| Compound | Symmetry | System | Method | Remark | Result |
|---|---|---|---|---|---|
| F on O's site in amorphous In-Ga-Zn oxide (In:Ga:Zn = 2:1:2) | - | at an O site originally bonded to Zn at 1.98 Å, In at 2.08 Å, In at 2.09 Å, Fermi level at the conduction band minimum, against ½F2 and ½O2 | r²SCAN | a learned potential made the glass; not checked against measurements; one site in one model; in a larger cell the conduction band may take its electrons | E^f (q = -1) 0.22 eV |
| H_i defect in amorphous In-Ga-Zn oxide, cation ratio In:Ga:Zn = 5:1:3 | - | number of atoms: 168, sample index: 3, Fermi level: CBM, reference: ½H2 | DD-PBE0 | a learned potential made the glass; the activation energy is too high, to judge by measurements | E_f + Em (lowest formation energy, long-range migration barrier), q = +1 0.33 eV |
| methylated a-SiO2 slab modeling SiOCH, bearing 2.8 Si-CH3 groups and 1.4 OH groups per nm² | - | reaction Si(nBu)(OH)3 → C4H11O3Si* + H* (by O-H scission, opening one of the surface's Si-O bonds; Si(nBu)(OH)3 = butyltrihydroxysilane), 1.45 nm² surface unit cell | ωB97M-V//r2SCAN+rVV10 | r2SCAN+rVV10 missed its lab check on barriers; one patch of a glass that a learned potential made; the slab may have a lower form | activation barrier relative to the adsorbed state 0.96 eV; transition-state energy relative to the separated reactants -0.21 eV |
| Cu monomer on a monolayer of Ir strained pseudomorphically to Ru(0001) | - | - | transition-state theory on PBEsol with r2SCAN+rVV10's prefactor | not checked against measurements; the added element's arrangement is assumed; only a scale, as the barrier is under 3 kT | single-path hopping rate in the most favorable direction at 400 °C 2e+11 s⁻¹ |
| gaseous GeH3(OtBu) | - | name: (tert-butoxy)germane | B2GP-PLYP-D3(BJ)//ωB97X-D3(BJ) | not checked against measurements; the ion is at best metastable | EA_ad -0.75 eV; VDE of the anion 1.11 eV |
| bare NiAl (110) substrate | - | O atom (bonded to S, and to Al of the surface) of intact adsorbed SO2, surface concentration Γ = 1.08 nm⁻² | r2SCAN on r2SCAN+rVV10 geometries | - | net Bader charge of the oxygen atom in the ground state -1.37 e; final-state Bader charge of O, including the core-hole charge -0.84 e; Bader electrons gained by the adsorbate upon core-hole creation (overestimates the charge transfer) 0.61 |
| wurtzite GaN | P63mc | interstitial N, charge +2, spin 1/2, about C1 symmetry | r2SCAN on HSE06 geometries | - | spin population summed over all Ga atoms 0.09 electrons; spin population summed over all N atoms 0.91 electrons |
| monoclinic HfO2 | P21/c, No. 14 | Pb_Hf, net spin moment: 0 μB for charge 0, 1 μB for charge -1 | DD-r2SCAN | one charge is never the lowest (negative U); the host also self-traps holes; such values missed their lab check | 0 K emission peak width (FWHM) for capture of a VBM hole by the -1 charge state 0.60 eV |